Computed values

We ran MACE-MPA-0+D3(BJ) (machine-learned potential) on a (101̄1)-oriented surface of Sc₆TeO₁₂ (R3̄) (slab thickness = 11.8 Å) and found that its surface energy σ is 1.63 J/m^2.
When a (1 0 0)-oriented surface of PtAl₃ (Pnma) (slab thickness = 3.4 Å) is calculated with mBEEF (remark: doubtful: it includes the strain energy of another functional's geometry), the surface energy σ is 1.21 J/m^2.
When a (1 0 0)-oriented surface of Ta₂Mo₉ (P1̄) (slab thickness = 15.5 Å) is calculated with DFT-HSE06 (remark: doubtful: it includes the strain energy of another functional's geometry), the surface energy σ is 3.68 J/m^2.
We ran r²SCAN+rVV10+SOC on a (0 1 0)-oriented surface of MgPb₄Se₅ (C2/m) (slab thickness = 8.4 Å) (remark: doubtful: it includes the strain energy of another functional's geometry) and found that its surface energy σ is 0.42 J/m^2.